DFT results

monoclinic Al2GaInP4 in Cm, no. 8, under biaxial strain of -4.5% in the (001) plane by PBEsol -> direction-averaged hole mass m_h (harmonic mean) 0.286 m₀, total energy per atom referenced to zero strain 40.75 meV per atom, mean in-plane stress (negative in compression) -6.913 GPa
tetragonal BiHf2NaO6 in P4mm, no. 99 by PBE (remark: doubtful) -> direction-averaged hole mass m_h (harmonic mean) 1.878 m₀
tetragonal FeIr2Ni in P4/mmm, no. 123 by SevenNet-l3i5 (machine-learned potential) (remark: not the ground state) -> lowest q = 0 optical phonon frequency ν_opt (minus sign if imaginary) 84.50 1/cm
TaTi7Si8 in Pmmm by vdW-DF2 -> density of electronic states g(E) within roughly 0.4 eV on either side of the Fermi level 0.666 states/eV per atom
tetragonal Ge5N8Si in I-4, no. 82, under biaxial strain of -3% in the (100) plane by PBEsol -> c-axis lattice parameter 6.514 Å, D_calc 5.565 g/cm³, mean nearest-neighbour (NN) spacing 1.796 Å, min. Ge–1NN distance 1.820 Å, longest Ge–X distance (X = first-shell neighbor) 1.857 Å, ε_⊥ (normal to the (100) plane) 3.574 %
rhombohedral Ga2SeTe in R3m, no. 160, +2% equibiaxial strain in (0001), other strain components zero by PBE+D3(BJ) -> lowest q = 0 optical phonon frequency ν_opt (minus sign if imaginary) 49.33 1/cm
zinc-blende ZnS in F-43m, +1% biaxial strain in the (001) plane by PBE -> total energy per atom referenced to zero strain 0.637 meV per atom, mean in-plane stress (negative in compression) 0.819 GPa
orthorhombic GeSiW in Cmcm, no. 63, under biaxial strain of +2% in the (010) plane by PBE (remark: doubtful) -> density of electronic states g(E) within roughly 0.2 eV on either side of the Fermi level 0.166 states/eV per atom
monoclinic GeSi5 in P2/m, no. 10, cell parameters taken from SnSi5 by PBE -> effective mass of electrons 0.28 m₀
hexagonal CP2Ti4 in P-62m, no. 189 by SevenNet-l3i5 (machine-learned potential) (remark: without LO-TO splitting) -> top zone-centre optical mode 574 1/cm
PbSrHf2O6 in Pmm2, +1.5% shear strain between [010] and [100] by PBE -> mean nearest-neighbour (NN) spacing 2.166 Å, min. Pb–1NN distance 2.538 Å, longest Pb–X distance (X = first-shell neighbor) 2.571 Å
trigonal CMoN3TaTi2 in P3m1, no. 156 by PBE -> calculated energy band gap 0.00 eV
PtPdSe2S2 in P-1, -1% uniaxial strain along [001] by rev-vdW-DF2 -> calculated energy band gap 0.22 eV
trigonal AsIn2Sb in P3m1, no. 156, external pressure of 3 GPa by optB88-vdW (remark: without LO-TO splitting) -> top zone-centre optical mode 211 1/cm
Br4CdMg, sheet by PBE -> conduction band minimum below the vacuum level 3.48 eV
rhombohedral AlGa2InO6 in R3, no. 146 by MACE-MPA-0 (machine-learned potential) -> volume 10.3 Å^3/atom